Computed values

Within r2SCAN, orthorhombic HfWRe$_{2}$N$_{6}$ (space group Cmcm, No. 63) is found to have a lattice thermal conductivity along the a axis at 300 K from the Boltzmann transport equation with r2SCAN of 45.86 W/(m K), a r2SCAN lattice thermal conductivity κ$_{L}$ in the b direction at 300 K from the phonon Boltzmann equation of 41.69 W/(m K), a lattice contribution to the c-axis thermal conductivity at 300 K from Boltzmann transport theory at the r2SCAN level of 11.00 W/(m K), a phonon mean free path at which the normalized cumulative κ$_{L}$ reaches 0.5 (BTE with r2SCAN, T = 300 K) of 73.7 nm, a mean κ$_{lat}$ at 300 K with no phonon–isotope scattering (r2SCAN phonon BTE) of 34.17 W/(m K) and a relative weight of four-phonon processes in the scattering of heat-conducting phonons at 300 K (r2SCAN Boltzmann transport) of 4.0 %.